First-principles data

Task: estimate the LAK on r2SCAN geometries result for a Ga atom (bonded to 5 O; 3.07 Å from the defect) at interstitial H (charge -1; as H on metal; nearest metals Ga at 1.6 Å, Ga at 2.2 Å, Ga at 2.6 Å, In at 2.8 Å and Ga at 3.1 Å) in a-InGaO (In:Ga = 1:2) (remark: such values missed their lab check; a learned potential made the glass; usually not the lowest form at this charge).
Answer: C_Q(⁷¹Ga) -15.0 MHz

Q: What does r2SCAN on r2SCAN+rVV10 geometries give for the reaction Si-H + NH3 → Si-NH2 + H2 of one molecule with one Si-H bond in silicon-rich hydrogenated amorphous silicon nitride (SiN:H) with 13% H (modelled as Si52N56H16) (at one 1.49 Å bond picked as typical, with the attacked Si bonded to 1 H, 2 N and 1 Si, and the leaving H to 1 Si) (remark: barely checked against measurements; the glass is a bond-switching model; probably about 0.2 eV too low, to judge by coupled cluster on molecules; a higher saddle may lie on the way)?
A: The reaction barrier measured from the free molecule and the empty glass is 1.76 eV and the reaction barrier measured from the molecule's most stable state beside the bond is 0.50 eV.

Q: What does r2SCAN+rVV10 give for a shorted Al$_{0.86}$B$_{0.14}$N thin-film capacitor (wurtzite structure, (0001) orientation) with WN(0001) electrodes terminated by tungsten (N = 8 cation planes, zigzag-chain ordering of the minority cation, WN (NiAs type) strained to the film, monodomain) (remark: not checked against measurements)?
A: The lower principal misfit strain in the electrode fitted to the film (+ tensile, − compressive) is -5.5 % and the higher principal misfit strain in the electrode fitted to the film (+ tensile, − compressive) is -5.2 %.

Task: estimate the r2SCAN result for amorphous TaB$_2$ with one added V atom (initially placed in the largest voids and relaxed, averaged over sites) (remark: this method missed its lab check; a learned potential made the glass; single hops understate the barrier to diffusion).
Answer: minimum single-hop barrier 3.18 eV and solution energy at the easiest hop's saddle against bulk V 2.42 eV

Task: estimate the HSE06 on r2SCAN+rVV10 geometries result for a (110) MgO/ZnO superlattice in the rock-salt structure (2 and 2 cation planes in turn, stress-free, space group Pmmn) (remark: not checked against measurements).
Answer: computed VBM–CBM gap 4.38 eV

Q: What does RPBE//rev-vdW-DF2 give for AlH(CH3)2 adsorbed on Al/Co-terminated CoAl(110) precovered with 6.6 Cl per nm² (0.91 nm² cell) (remark: the same calculation in rev-vdW-DF2 missed its lab check on clean surfaces)?
A: The ΔE$_{ads}$ (negative for stable adsorption) is -0.90 eV.

Q: What does r2SCAN+rVV10 give for a gain peak (mostly the symmetric C-H stretch of CH3 bonded to C) in the infrared difference spectrum (after less before, reacting groups only, field normal to the surface, 20 cm-1 line width) of the step N-H* + Hf(NEtMe)4 → N-Hf(NEtMe)3* + HNEtMe on Si(100)-2×1 saturated with one NH$_2$ and one H per dimer (NH$_2$ groups aligned on one side of the row) (1.2 nm² supercell) (remark: not checked against measurements; the product may have lower forms)?
A: The IR intensity gained per cell (single-line equivalent at equal height) is 27 km/mol.

Task: estimate the r2SCAN+rVV10 result for an adatom of Mo on free-standing monolayer MoSi2N4 (remark: not checked against measurements).
Answer: binding energy of the free neutral atom to the sheet (positive if bound) 0.27 eV